First-principles data

silanol-terminated SiO2 (α-cristobalite, (101) face) with 4.9 single ≡Si–OH sites per nm², C atom (in a molecule with no bond to the surface; bonded to 3 H and Si; one of 2 alike) of intact adsorbed SiMe2(OMe)2, coverage 0.61 per nm² by r²SCAN+rVV10 → interatomic distance between bonded C and H atoms 1.09 Å, interatomic distance between bonded C and Si atoms 1.84 Å, height above the topmost non-hydrogen atom of the adsorbate-free surface 2.6 Å
bare Si(111), with adatoms and rest atoms (2×2), C atom (bonded to H and 2 C, and to Si of the surface) of intact adsorbed pyridine, coverage 0.65 per nm² by r²SCAN+rVV10 (remark: the real surface's full reconstruction is left out) → interatomic distance between bonded C and H atoms 1.09 Å, d_C-C 1.49 Å, carbon–silicon bond distance to the surface 2.04 Å, height above the topmost non-hydrogen atom of the adsorbate-free surface 2.0 Å
0.25 ML O(fcc)/Pt(111)-(2×2), C atom (in C3H9Si; bonded to 3 H and Si; one of 3 alike) of reacted SiMe3Cl (split into C3H9Si (on O) and Cl (on Pt)), coverage 0.94 per nm² by r²SCAN+rVV10 (remark: other products may be lower) → interatomic distance between bonded C and H atoms 1.09 Å, interatomic distance between bonded C and Si atoms 1.85 Å, height above the topmost non-hydrogen atom of the adsorbate-free surface 2.5 Å
clean Si-Co-Si trilayer-terminated CoSi2(111), C atom (bonded to H, 2 C and Hf) of intact adsorbed HfCp(NMe2)3, coverage 0.91 per nm² by r²SCAN+rVV10 (remark: partly dissociated, with a bond stretched by over 18%) → interatomic distance between bonded C and H atoms 1.09 Å, d_C-C 1.46 Å, interatomic distance between bonded C and Hf atoms 2.42 Å, height above the topmost non-hydrogen atom of the adsorbate-free surface 4.2 Å
clean (0001) surface of β-Si3N4, C atom (bonded to 3 H and Si; C-Si 1.86 Å) of intact adsorbed SiMe3(NHSiMe3), coverage 0.67 per nm² by r²SCAN+rVV10 (remark: the surface is metastable, as it has a lower form; at best metastable, as a reacted form is lower) → interatomic distance between bonded C and H atoms 1.09 Å, height above the topmost non-hydrogen atom of the adsorbate-free surface 2.0 Å
a-InGaZnO4 functionalized with OH at 6.9 groups/nm², C atom (in C12H33HfN4; bonded to 3 H and C; one of 4 alike) of reacted Hf(NEtMe)4 (turned into C12H33HfN4 (with H from the slab, on Ga and O)), coverage 0.43 per nm² by r²SCAN+rVV10 (remark: one small patch, and a learned potential made the glass; the surface is metastable, as it has a lower form; other products may be lower) → interatomic distance between bonded C and H atoms 1.09 Å, d_C-C 1.53 Å, height above the topmost non-hydrogen atom of the adsorbate-free surface 5.1 Å
clean In2O3(111) (bixbyite, space group Ia-3), C atom (bonded to 3 H and C; C-C 1.52 Å) of intact adsorbed iPrOH, coverage 0.56 per nm² by r²SCAN+rVV10 → interatomic distance between bonded C and H atoms 1.09 Å, height above the topmost non-hydrogen atom of the adsorbate-free surface 2.7 Å
bare GaN(10-10), C atom (bonded to H and 2 O, and to N of the surface) of intact adsorbed HCOOH, coverage 1.01 per nm² by r²SCAN+rVV10 (remark: at best metastable, as a reacted form is lower) → interatomic distance between bonded C and H atoms 1.10 Å, interatomic distance between bonded C and O atoms 1.40 Å, carbon–nitrogen bond distance to the surface 1.51 Å, height above the topmost non-hydrogen atom of the adsorbate-free surface 1.4 Å
pristine InP (110) facet, C atom (bonded to H and 2 C; one of 3 alike) of intact adsorbed pyridine, coverage 0.68 per nm² by r²SCAN+rVV10 → interatomic distance between bonded C and H atoms 1.08 Å, minimum bond distance r_min(C–C) 1.38 Å, longest C-C bond distance 1.39 Å, height above the topmost non-hydrogen atom of the adsorbate-free surface 3.1 Å